In2GaP2Sb in P3m1 by GGA-PBEsol => a-axis length 4.196 Å, unit-cell parameter c 10.40 Å
Mg₂Zn₂SeTe₃ in Pmm2, No. 25 by GGA-PBE => a-axis length 4.403 Å, cell length b 8.775 Å, unit-cell parameter c 6.246 Å, ρ_calc 4.412 g/cm³, avg. NN distance rNN 2.634 Å, mean Zn–neighbor distance (4 nearest neighbors) 2.650 Å
α-Ca (110), 9.8 Å thick by GGA-PBE => WF 2.83 eV [experimental value: Ca (fcc, Fm-3m): work function 2.9 eV]
TaSnSe₄ in P2/m, No. 10, atomically thin sheet, 2-layer-thick film by LDA (VWN) => DOS within ~0.2 eV of EF 0.405 states/eV per atom